{"formula": "FeRh4(101) surface", "sg": "I4/mmm, #139", "case": "7.9 Å film", "xc": "BEEF-vdW", "remark": "not the ground state", "net magnetic moment [μB/atom]": 0.63}
{"formula": "Pt2GeBi", "sg": "Pbcm, #57", "xc": "OFR2", "remark": "doubtful: it includes the strain energy of another functional's geometry", "formation energy [eV/atom]": -0.34}
{"formula": "Hf3Zr4N7", "sg": "C2/m", "xc": "MGGAC", "density of states within about 0.4 eV of the Fermi level [states/eV per atom]": 0.313}
{"formula": "ZrRu6P4", "sg": "P-6m2, #187", "case": "neutral Ru vacancy (V_Ru) (4-fold site), 33-atom cell, from the pure elements", "xc": "DFT-PBEsol", "formation energy [eV]": 1.58}
{"formula": "La2Pt2Pd4B", "sg": "I4/mmm, #139", "case": "neutral N interstitial defect (N_i), 36-atom cell, from the pure elements", "xc": "AM05", "remark": "doubtful: it includes the strain energy of another functional's geometry", "formation energy [eV]": -0.31}
{"formula": "MgHfBi", "case": "film, in (100) orientation,, about 11 Å thick ({110} on the underlying tetragonal axes)", "xc": "hybrid DFT (HSE06)", "work function [eV]": 3.97}
{"formula": "Ti4Co7Ge6", "sg": "Im-3m, #229", "xc": "WC", "density of states within about 0.4 eV of the Fermi level [states/eV per atom]": 0.772}
{"formula": "Cu3V2O8", "sg": "P2_1/c, #14", "case": "substitutional Ga impurity at the Cu site (Ga_Cu) (site 1 of 2), 1 in 6", "xc": "r²SCAN+rVV10", "remark": "not the ground state", "net spin moment of the cell [μB]": 4, "largest spin moment on one atom [μB]": 0.622}
{"formula": "orthorhombic RuB2", "case": "substitutional Ga impurity at the Ru site (Ga_Ru), 1 in 8", "xc": "r²SCAN-L", "substitution energy [eV]": 3.26}
{"formula": "WMoSeTe3", "case": "neutral W vacancy (V_W) in a sheet, 36-atom cell", "xc": "DFT-PBEsol", "remark": "doubtful", "work function [eV]": 4.69}
{"formula": "Mn3Si4", "sg": "I4/mmm", "xc": "DFT (r2SCAN)", "volume [Å³/atom]": 10.9}
{"formula": "simple cubic Po(110) surface", "case": "11.7 Å film", "xc": "PET-MAD-S 1.6 (machine-learned potential)", "surface energy [J/m2]": 0.33}
{"formula": "BeAg2Cl4", "sg": "I-42m, #121", "xc": "GFN1-xTB (tight binding)", "hole mass (harmonic mean over directions) [m_e]": 2.902, "shear modulus (Hill average) [GPa]": 4.35, "Young's modulus (Hill average) [GPa]": 12.38, "elastic constant C11 [GPa]": 29.30, "elastic constant C12 [GPa]": 23.88, "elastic constant C13 [GPa]": 25.23}
{"formula": "RuB", "case": "film, in (10-10) orientation,, about 12 Å thick, with C for the outermost B", "xc": "hybrid DFT (HSE06)", "work function [eV]": 5.11}
{"formula": "AgCu9", "sg": "Cmmm, #65", "xc": "hybrid DFT (HSE06)", "calculated band gap [eV]": 0.00}
{"formula": "Mo2CuAl9", "sg": "P312, #149", "case": "neutral Cu-on-Mo antisite defect (Cu_Mo) (next to 9 Al and 3 Cu), 36-atom cell", "xc": "EV93", "density of states within about 0.4 eV of the Fermi level [states/eV per atom]": 0.344}
{"formula": "LaTeSe2O(100) surface", "sg": "P4/nmm, #129", "case": "6.2 Å film", "xc": "DFT (r2SCAN)", "calculated band gap [eV]": 0.00}
{"formula": "CsVS3(100) surface", "sg": "P-1, #2", "case": "10.3 Å film", "xc": "DFT-PBEsol", "largest spin moment on one atom [μB]": 0.720}
{"formula": "Ti3GaC", "sg": "Cmcm, #63", "xc": "r²SCAN+D3(BJ)-ATM", "density of states within about 0.4 eV of the Fermi level [states/eV per atom]": 0.609}
{"formula": "ZrVS2Se2", "sg": "P2/m, #10", "xc": "rev-vdW-DF2", "net magnetic moment [μB/atom]": 0.17}
{"formula": "La3RhAg2In3", "sg": "P31m, #157", "case": "neutral Ag vacancy (V_Ag), 27-atom cell, from the pure elements", "xc": "optB88-vdW", "remark": "doubtful: it includes the strain energy of another functional's geometry", "formation energy [eV]": 0.90}
{"formula": "La2MnZnN", "sg": "P4/mmm, #123", "case": "neutral Zn vacancy (V_Zn), 30-atom cell", "xc": "SOGGA11", "density of states within about 0.4 eV of the Fermi level [states/eV per atom]": 0.804, "net spin moment of the cell [μB]": 0.000, "largest spin moment on one atom [μB]": 2.638}
{"formula": "La3Pd6Zn2Al(10-10) surface", "sg": "P-3m1, #164", "case": "9.8 Å film", "xc": "HSEsol", "remark": "doubtful: it includes the strain energy of another functional's geometry", "surface energy [J/m2]": 1.19}
{"formula": "Ba2Au3Sn4As", "sg": "P-4m2, #115", "xc": "SG4", "density of states within about 0.4 eV of the Fermi level [states/eV per atom]": 0.404}